Computed values

RPBE gives an ordered alloy formed by replacing 1 out of every 16 Si atoms with Mg in Si (space group Fd-3m) (Si15Mg (F-43m), uncharged cell, pure shear stress on (111) along [11-2], other stresses zero) a true shear stress (at 21% shear strain) of 4.61 GPa, a true shear stress (at 24.5% shear strain) of 4.96 GPa, a true shear stress (at 26.2% shear strain) of 5.06 GPa, a true shear stress (at 28% shear strain) of 5.05 GPa and a true shear stress (at 31.5% shear strain) of 4.84 GPa.

r2SCAN gives an ordered alloy formed by replacing 1 out of every 8 Al atoms with B in AlN (space group P63mc) (WZ structure, P3m1 Al7BN8 cell, charge state q = 0, (10-10)[-12-10] shear loading, other σij = 0) a true shear stress (at 12.6% shear strain) of 15.1 GPa.